Computed values

## gaseous SiF3(hfac), name: trifluoro(hexafluoroacetylacetonato)silane
G0W0@ωB97X-D3(BJ)//ωB97X-D3(BJ) results
remark: not checked against measurements
binding energy of occupied level 17, counted from the highest, with levels of like energy grouped: 21.1 eV
binding energy of occupied level 18, counted from the highest, with levels of like energy grouped: 21.3 eV
binding energy of occupied level 19, counted from the highest, with levels of like energy grouped: 22.3 eV
binding energy of occupied level 20, counted from the highest, with levels of like energy grouped: 23.1 eV
binding energy of occupied level 21, counted from the highest, with levels of like energy grouped: 24.6 eV
binding energy of occupied level 22, counted from the highest, with levels of like energy grouped: 25.5 eV

## surface-fluorinated monoclinic HfO2(-111) (F coverage: 18.3 atoms/nm²), ligand transfer F* + Al(CH3)3 → CH3* + AlF(CH3)2, which hands CH3 to a top Hf atom (originally bonded to 5 F and 3 O; already with 1 CH3 in place of as many F), 1.31 nm² surface cell
transition-state theory on rev-vdW-DF2//r²SCAN+rVV10 results
remark: r2SCAN+rVV10 missed its lab check on barriers; a higher saddle may lie on the way; a surface atom is also pulled from its site; the products lie above the transition state; the starting surface has a lower form; the surface is metastable, as it has a lower form
log10 of the pseudo-first-order rate constant in s⁻¹ per free site, from the gas at 1 Torr and 150 °C: -3.2
log10 of the pseudo-first-order rate constant in s⁻¹ per free site, from the gas at 1 Torr and 250 °C: -2.8
log10 of the pseudo-first-order rate constant in s⁻¹ per free site, from the gas at 1 Torr and 350 °C: -2.5
log10 of the rate constant (s⁻¹) from the adsorbed state at 150 °C: 2.3
log10 of the rate constant (s⁻¹) from the adsorbed state at 250 °C: 4.1
log10 of the rate constant (s⁻¹) from the adsorbed state at 350 °C: 5.2

## CHCHCHCHC(ads) → CHCHC(ads) + C2H2(ads) on ZrSi2(021) (Si termination, axis order c < a < b)
harmonic transition-state theory on optB88-vdW//rev-vdW-DF2 results
remark: the same calculation in rev-vdW-DF2 missed its lab check on barriers
log10 of the rate constant of the forward reaction in s⁻¹ at 200 °C: 4.7
log10 of the rate constant of the forward reaction in s⁻¹ at 300 °C: 6.0
log10 of the rate constant of the forward reaction in s⁻¹ at 400 °C: 6.9
log10 of the reverse reaction rate per site in s⁻¹ at unit coverages and 300 °C: 1.7

## Si(111) surface with each topmost Si atom capped by a single OH, etch step (*Si)3Si(OH) + HF(g) + H2O(g) → (*Si)3SiF + H2O(g) + H2O(g) (HF replacing OH, with H2O as the proton's relay), 1.15 nm² surface cell
r²SCAN+rVV10 results
ZPE(TS) − ZPE(adsorbed reactant): 0.02 eV
zero-point vibrational energy (ZPVE) contribution to the transition state energy relative to isolated reactants: 0.20 eV
zero-point correction ΔE_ZPE to the adsorption energy of the co-adsorbed reactant pair: 0.18 eV
vibrational zero-point energy of the separated products relative to that of the separated reactants: 0.02 eV

## the gas-phase ligand exchange NbH3Cl2 + AlH3 → NbH4Cl + AlH2Cl
r²SCAN-D4//ωB97X-D3(BJ) results
remark: not checked against measurements
ΔrH(298 K): 51.0 kJ mol⁻¹

## GaSb, defect pair of Zn incorporated on the Ga sublattice and the H interstitial, charge 0, C3v symmetry, atom: the defect's H, with 1 Sb and 1 Zn as neighbours
r²SCAN results
highest single-atom vibrational wavenumber with all other atoms frozen: 1906 cm⁻¹
second-highest vibrational wavenumber from the single-atom partial Hessian (all other atoms frozen): 284 cm⁻¹
single-atom vibrational frequency in the softest direction with all other atoms frozen: 282 cm⁻¹

## Ge(110) whose top-layer Ge atoms each carry one H, etch step (*Ge)(*GeH)GeBr2 + Br(g) → (*GeH)GeBr3 + *Ge• (Br• breaking the Ge-Ge back bond; once the site has reacted with 1 HBr), 1.36 nm² surface cell
r²SCAN+rVV10 results
remark: this method missed its lab check on barriers; no saddle was found; semilocal DFT tends to lower or remove radicals' barriers
barrier height measured from the initial state of the reaction path: 0.00 eV

## NiSi2 in #225, Mo incorporated on the Ni sublattice
optB86b-vdW on r²SCAN geometries results
remark: not checked against measurements
Mo impurity formation energy, referenced to bulk Mo and bulk Ni: 1.64 eV

## hydroxylated hexagonal La2O3(0001) surface at a coverage of 10.0 OH nm⁻², reacted SiMe3Cl (split into C3H9Si (on O) and Cl (on La)), adsorbed at an areal density of 0.83/nm²
r²SCAN on r²SCAN+rVV10 geometries results
remark: one of several forms of this termination; the surface is metastable, as it has a lower form; other products may be lower
adsorption-induced vacuum level shift ΔE_vac (relative to the surface without adsorbate): 0.72 eV

## substrate-free Hf0.5Zr0.5O2 film with a thickness of 8 cation layers, cut parallel to the (011) plane of the polar Pca21 crystal, polar axis [001], Hf planes alternating with Zr planes, O → 2 F substitution at a coverage of 3 per 37 Å² on each surface
r²SCAN+rVV10 results
remark: not checked against measurements; the bare film is only metastable
shift in bulk-based ionization potential from the bare-slab value (averaged over both surfaces): 3.00 eV

## gas-phase formation of W(CH3)3(OH)3 and CH4 from W(CH3)4(OH)2 and H2O by protonolysis
PW6B95-D3(BJ)//ωB97X-D3(BJ) results
remark: the same calculation in ωB97M-V missed its lab check on activation energies
enthalpy of the singlet transition state relative to the separated reactants at 298 K: 58.3 kJ mol⁻¹

## bare NiSi(010), in the setting Pnma, whose b is the shortest axis, surface Ni atom (bonded to H and 4 Si, and to B of the adsorbate; 0.2 Å above the adsorbate-free surface's top heavy atom) beside intact adsorbed BH3, coverage 0.89 per nm²
RPBE ΔSCF on r²SCAN+rVV10 geometries results
remark: its lab check passed, but had no case like this; the thin slab distorts; the surface is metastable, as it has a lower form; its calibration, in a metal, may not carry over
Ni 2p3/2 binding energy (referenced to the Fermi level, calibrated to one measured line): 853.06 eV